According to r2SCAN meta-GGA, CaIn₂Te₄ (space group I422, #97) (-3% biaxial strain in the (001) plane) has an average volume per atom of 33 Å^3/atom.